Simulation summary

Q: What does DFT-r2SCAN give for interstitial O near the interface of amorphous Al2O3 on amorphous InGa3Zn2O8 (1.9 Å into the amorphous InGa3Zn2O8 from interface 1, bonded to 2 Ga + 1 Zn at charge +1, bonded to 1 Ga + 1 In + 1 Zn at charge -2) (remark: one site in one model; a metastable level in HSE06; the glass itself may hold the carrier; the defect moves or rebonds away from this site; its depth differs with its charge; the same calculation in HSE06 missed its lab check)?
A: The thermodynamic transition level ε(0/-1) relative to the valence band maximum of amorphous InGa₃Zn₂O₈ is 1.32 eV.

Task: estimate the DFT-HSE06 result for N substituting for O near the a-HfO₂/a-InGa₃Zn₂O₈ interface (0.1 Å into the amorphous InGa3Zn2O8 from interface 1, at a site bonded to 2 Hf + 1 In) (remark: one site in one model; a metastable level; the glass itself may hold the carrier; includes a wider rearrangement of the stack; not converged with the cell's size; this method missed its lab check).
Answer: thermodynamic transition level ε(0/-1) relative to the valence band maximum of amorphous InGa₃Zn₂O₈ 2.16 eV, depth of the (0/-1) defect level below the conduction band edge of amorphous InGa₃Zn₂O₈ 0.70 eV, thermodynamic transition level ε(0/-1) relative to the valence band maximum of amorphous HfO₂ 1.61 eV and depth of the (0/-1) defect level below the conduction band edge of amorphous HfO₂ 3.95 eV